Computed values

Task: estimate the rev-vdW-DF2 result for SiCl$_4$ adsorbed on Ti$_5$Si$_3$(0001) exposing both Si and Ti atoms (remark: this method missed its lab check; the program warned about an electronic state; some starts fell apart, so it may be short-lived).
Answer: adsorption energy (negative if bound) -2.35 eV and formation energy (against HCl(g), SiH4(g) and H2(g)) -5.50 eV

Q: What does rev-vdW-DF2 give for the CO/TiSi$_2$(021) adsorption system (C49 phase, Si outermost layer, axes ordered a < c < b) (remark: this method missed its lab check)?
A: The adsorption energy (negative if bound) is -1.13 eV and the formation energy (against CH4(g), H2O(g) and H2(g)) is 1.63 eV.

Task: estimate the RPBE result for C$_2$H$_4$ on the 0.5 ML threefold-O (2×1) precovered Mo(110) surface (not dissociated, surface concentration 0.89E14 cm-2) (remark: not checked against measurements; a bond of the surface opens).
Answer: adsorption energy (negative if bound) -0.30 eV

Task: estimate the r2SCAN+rVV10 result for SiH$_4$ adsorption on AlN(0001) covered by NH$_2$ on 0.75 and NH$_3$ on 0.25 of the top Al atoms (not dissociated, surface concentration 1.00E14 cm-2) (remark: not checked against measurements; the slab has an unscreened polarization field).
Answer: adsorption energy (negative if bound) -0.23 eV

Q: What does r2SCAN+rVV10 give for Cr(CO)$_6$ on Si(100)(2×1) with a single OH and a single H on each dimer, the OH groups aligned on one side of the row (not dissociated, surface concentration 0.85E14 cm-2) (remark: not checked against measurements; the clean slab may have lower forms)?
A: The adsorption energy (negative if bound) is -0.51 eV.

Task: estimate the r2SCAN+rVV10//rev-vdW-DF2 result for adsorbed C$_2$H$_2$ on tetragonal MoSi$_2$(112) (Si termination, Si precoverage 7.3 nm⁻²) (simulation cell of 1.24 nm² in the surface plane) (remark: the same calculation in rev-vdW-DF2 missed its lab check on clean surfaces; the surface itself rearranges; the layer rearranges into a lower form than its reference; the search may have missed a lower arrangement of the layer).
Answer: adsorption energy (negative if bound) -2.78 eV and change in adsorption energy from the clean surface (positive if weaker) -0.20 eV

Task: estimate the ωB97M-V//r2SCAN+rVV10 result for AlMe3 adsorbed on bare amorphous HfO2 (coverage 0.84 per nm², intact) (remark: not checked against measurements; one small patch, and a learned potential made the glass; counts from the monomer, though the vapour can be largely dimers).
Answer: adsorption energy (negative if bound) -2.60 eV

Q: What does r2SCAN+rVV10 give for isobutane adsorbed on bare Cu(111) (not dissociated, surface concentration 1.14E14 cm-2) (remark: this method missed its lab check)?
A: The adsorption energy (negative if bound) is -0.50 eV.